DFT results

With PBEsol, we obtain for the (101) face of CaLaCo4Ge4 in P4/mmm (3.7 Å film) a surface energy of 1.6 J/m2.

Calculations on the (100) face of UAsS in I4/mmm (3.8 Å film) with LDA yield a surface energy of 1.3 J/m2.

With r²SCAN, we obtain for the (110) face of Rb2PdCl3I in Amm2 (8.2 Å film) a surface energy of 0.2 J/m2.

With r²SCAN, we obtain for the (101) face of MgZr2Au3 in P4/mmm (11.9 Å film) a surface energy of 1.6 J/m2.

With HSEsol, we obtain for the (10-10) face of Y3PdAl3Si2 in P-62m (11.8 Å film) (remark: doubtful: it includes the strain energy of another functional's geometry) a surface energy of 1.4 J/m2.

With r²SCAN, we obtain for the (11-20) face of Pb3Se2Te in P-3m1 (6.6 Å film) a surface energy of 0.5 J/m2.

With HSE06, we obtain for the (10-11) face of MgNi4P2 in R-3m (9.7 Å film) (remark: doubtful: it includes the strain energy of another functional's geometry) a surface energy of 1.4 J/m2.

With HSEsol+SOC, we obtain for the (11-20) face of InGa3PAs3 in R3m (6.1 Å film) (remark: doubtful: it includes the strain energy of another functional's geometry) a surface energy of 0.8 J/m2.

With PBEsol, we obtain for the (001) face of Ni3Cu4 in C2/m (10.4 Å film) a surface energy of 2.2 J/m2.

With PBEsol, we obtain for the (110) face of Ti4WCo3 in P4/mmm (4.3 Å film) a surface energy of 2.2 J/m2.

Calculations on the (10-11) surface of Co2Al3 in R-3m (4.7 Å film) with HSE06 (remark: doubtful: it includes the strain energy of another functional's geometry) yield a surface energy of 1.3 J/m2.

With r²SCAN, we obtain for the (11-20) face of Y2TeS in R3m (5.9 Å film) a surface energy of 1.0 J/m2.

Calculations on the (110) face of half-Heusler MgPdSb (6.6 Å film) with vdW-DF2 (remark: doubtful: it includes the strain energy of another functional's geometry) yield a surface energy of 0.7 J/m2.

With HSE06, we obtain for the (001) surface of Ag3Te2 in P-421m (10.2 Å film) (remark: doubtful: it includes the strain energy of another functional's geometry) a surface energy of 0.2 J/m2.

With HSE06, we obtain for the (001) surface of FeCoNi in Pnma (3.7 Å film) (remark: doubtful: it includes the strain energy of another functional's geometry) a surface energy of 1.7 J/m2.

With PET-OMat-S (machine-learned potential), we obtain for the (100) face of Ca2HfO4 in Pbam (8.5 Å film) a surface energy of 1.4 J/m2.